Calculated properties

| formula | system | theory | remark | quadrupole coupling C_Q of ¹⁷O [MHz] | field-gradient asymmetry η |
|---|---|---|---|---|---|
| amorphous 1:1:4 indium-gallium-zinc oxide | O atom (bonded to 1 In, 1 Ga and 1 Zn; 3.54 Å from the defect) at an O vacancy (charge 0; the missing O was bonded to 1 In and 2 Zn; nearest metals Zn at 1.6 Å, Zn at 1.7 Å, In at 1.8 Å, Zn at 2.8 Å and In at 3.0 Å) | r²SCAN | such values missed their lab check; a learned potential made the glass | 4.62 | 0.86 |